Crystal; Symmetry; Theory; Result
CsRbHg2Bi2; P4mm; MACE-MPA-0 (machine-learned potential); "elastic constant C44 4.15 GPa; Poisson's ratio (Hill average) 0.302; longitudinal speed of sound in a polycrystal 1.745 km/s; transverse speed of sound in a polycrystal 0.929 km/s; elastic Debye temperature 89.74 K"
BeCdHg3S5; R3m; GGA-PBEsol; "elastic constant C44 16.69 GPa; Poisson's ratio (Hill average) 0.385; longitudinal speed of sound in a polycrystal 3.613 km/s; transverse speed of sound in a polycrystal 1.563 km/s; elastic Debye temperature 185.2 K"
Al3PAs2; P3m1; SevenNet-l3i5 (machine-learned potential); "elastic constant C44 27.83 GPa; Poisson's ratio (Hill average) 0.298; Vickers hardness (empirical estimate) 5.031 GPa; longitudinal speed of sound in a polycrystal 6.000 km/s; transverse speed of sound in a polycrystal 3.219 km/s; elastic Debye temperature 378.9 K"
Ti6PdSn2; P-62m; MACE-MPA-0 (machine-learned potential); "elastic constant C44 63.80 GPa; Poisson's ratio (Hill average) 0.358; longitudinal speed of sound in a polycrystal 5.269 km/s; transverse speed of sound in a polycrystal 2.479 km/s; elastic Debye temperature 316.9 K"
Mo2Co3Ag; P-6m2; MACE-MPA-0 (machine-learned potential); "elastic constant C44 42.17 GPa; Poisson's ratio (Hill average) 0.379; longitudinal speed of sound in a polycrystal 4.980 km/s; transverse speed of sound in a polycrystal 2.201 km/s; elastic Debye temperature 309.8 K"
LaZn2Ga3; P6/mmm; MACE-MPA-0 (machine-learned potential); "elastic constant C44 25.94 GPa; Poisson's ratio (Hill average) 0.324; longitudinal speed of sound in a polycrystal 3.870 km/s; transverse speed of sound in a polycrystal 1.974 km/s; elastic Debye temperature 245.2 K"
Ag2CdGeTe4; I-4; PET-MAD-S 1.6 (machine-learned potential); "elastic constant C44 18.19 GPa; Poisson's ratio (Hill average) 0.363; longitudinal speed of sound in a polycrystal 3.193 km/s; transverse speed of sound in a polycrystal 1.479 km/s; elastic Debye temperature 155.6 K"
Zr2PtPdSi2; P-6m2; PET-OMAD-S (machine-learned potential); "elastic constant C44 68.69 GPa; Poisson's ratio (Hill average) 0.344; longitudinal speed of sound in a polycrystal 4.885 km/s; transverse speed of sound in a polycrystal 2.381 km/s; elastic Debye temperature 311.2 K"